First-principles data

CaOBr, substitutional Se on the Br site in a sheet, 1/8 substitution by r2SCAN+rVV10 -> M_tot per cell 1 μB, largest single-site spin moment (m_max) 0.690 μB
InGaN2 (Pm, monoclinic), substitutional Zn on the Ga site (site 2 of 3), 1/6 substitution by DFT-HSE06 (remark: doubtful) -> M_tot per cell 0.250 μB, largest single-site spin moment (m_max) 0.099 μB
chalcopyrite CuBSe2, substitutional Pd on the Cu site, 10% Pd doping by DFT-r2SCAN -> M_tot per cell 1 μB, largest single-site spin moment (m_max) 0.424 μB
Rb2CoS2 (Ibam, orthorhombic), substitutional Sr on the Rb site, 1/12 substitution by r2SCAN+rVV10 (remark: not the ground state) -> M_tot per cell 17 μB, largest single-site spin moment (m_max) 2.418 μB